Simulation summary

Ta (Im-3m), randomly distributed substitutional Ge on Ta sites, N_defects/N_sites = 6.0/100; DFT-PBEsol; DOS at E_F 1.1 states/(eV atom)
first transition state in the aqueous cleavage of the Si-Si bond of Si(OH)-Si at a corner of a ten-atom cage cut from silicon and capped with H, as on a (111) face (a cluster model of silicon) by F⁻ with NH4⁺, 3 further explicit waters, etchant at 1 mol/L, its parts already together, associative path; at this point: Si-F forms; ωB97M-V/SMD//B3LYP-D4; Wiberg bond index (WBI) for the Si-Si bond to the departing group 0.84; IAO charge on the central Si atom 0.68 e; charge of the departing Si atom in the intrinsic atomic orbital basis 0.10 e; Wiberg bond index of the forming Si–F bond 0.19
Re at the coincidence interface of Cu(111) with N-terminated WC-type TaN(0001), most stable site, one solute atom per 0.66 nm², matched at 4:3 surface cells, rotated by 30°, TaN strained by -0.6% and -0.6%; DFT-r2SCAN (remark: an idealized interface, with no sites tried inside the TaN); nearest N neighbour distance from the Re solute 1.98 Å; nearest Cu neighbour distance from the Re solute 2.53 Å; Bader charge of solute Re 0.78 e; Hirshfeld magnetic moment of the Re solute 0.00 μ_B; Voronoi cell volume of the Re solute 11.0 Å³
a-InGaZnO (In:Ga:Zn = 1:4:1), O atom (of a hydroxyl; neighbours Ga at 1.91 Å (which has 4 O), Zn at 2.19 Å (4 O), In at 2.37 Å (6 O); H at 0.989 Å; 0.99 Å from the defect) at interstitial H (charge +1; as a hydroxyl; nearest metals Ga at 2.3 Å, Zn at 2.3 Å, Ga at 2.4 Å, Ga at 2.5 Å and In at 2.8 Å), 1 eV line broadening, absolute energy scale set by the measured peak of ZnO; r²SCAN with half a core hole (remark: such values missed their lab check; a learned potential made the glass); O K-edge onset energy (σ = 0.25 Mb) 533.99 eV; O K-edge XAS intensity-weighted average energy (IWAE, 528–548 eV) 540.27 eV; location of the 1st of 2 maxima in the O K-edge absorption cross-section 537.2 eV; E_peak (O K-edge XAS, 2nd of 2 peaks) 539.9 eV
P42/nmc polymorph of HfO2 with an overall cation-site La occupancy of 12.5%, a compensating O-site vacancy fraction of 3.12% and the dopants ordered to fill contiguous cation planes one at a time, perpendicular to the polar polymorph's c axis, fully relaxed Hf28La4O62 supercell; DFT-HSE06 (remark: the same calculation in r2SCAN+rVV10 missed its lab check; the tetragonal cell is distorted, and is tetragonal only on average; the cell is held, and may deform if free); mean static dielectric constant at fixed strain 29.0; lowest principal low-frequency permittivity at constant strain, electronic plus ionic 23.2; middle principal static relative permittivity at fixed strain 29.0; highest principal component of the static clamped-strain permittivity 34.9
B diffusion along the coincidence interface of Mo(001) with TiN(001), matched at 8:9 surface cells, rotated by 45°, TiN strained by -0.7% and -0.7%; DFT-r2SCAN (remark: this method missed its lab check; an idealized interface); E_segr vs the solute in its ground-state site in bulk Mo (<0 = bound) -2.96 eV
additional rhodium atom in the amorphous Si2N2O matrix, net charge +3, mean of per-cell minimum-energy sites; DFT-r2SCAN (remark: this method missed its lab check; a learned potential made the glass; the guest binds to a flaw of the glass in some cells); d_NN of Rh 2.00 Å
hexagonal La2O3 (P-3m1), N on O's site, net spin 0 μB at charge +7 and 1 μB at charge +6, in a metastable form at charge +6; r²SCAN + one-dimensional multiphonon theory with HSE06 coupling (remark: it has rearranged away from the named sites; one charge is never the lowest (negative U); an unsure charge correction; the carrier changes its orbital on the way; from an extrapolated curve; other routes probably dominate; such values missed their lab check badly, and real capture can be far faster); direct non-radiative multiphonon capture cross-section for electrons at room temperature, defect initially in charge state +7 3.1e-15 cm²